Calculated properties

At the LAK on r2SCAN geometries level, the 24 Zn atoms in amorphous In-Ga-Zn-O (In:Ga:Zn = 5:1:3) (quenched structure 5, no defects) (remark: such values missed their lab check; a learned potential made the glass) shows a mean size of the quadrupole coupling C_Q of ⁶⁷Zn (over all) of 20.5 MHz, a mean size of the quadrupole coupling C_Q of ⁶⁷Zn (over the 17 bonded to 4 O) of 21.3 MHz and a mean size of the quadrupole coupling C_Q of ⁶⁷Zn (over the 7 bonded to 5 O) of 18.6 MHz.

According to r2SCAN with semicore states, the 42 Zn atoms in amorphous In-Ga-Zn-O (In:Ga:Zn = 1:3:6) (quenched structure 6, no defects) (remark: such values missed their lab check; a learned potential made the glass) has a mean size of the quadrupole coupling C_Q of ⁶⁷Zn (over all) of 22.4 MHz, a mean size of the quadrupole coupling C_Q of ⁶⁷Zn (over the 37 bonded to 4 O) of 22.8 MHz and a mean size of the quadrupole coupling C_Q of ⁶⁷Zn (over the 4 bonded to 5 O) of 20.5 MHz.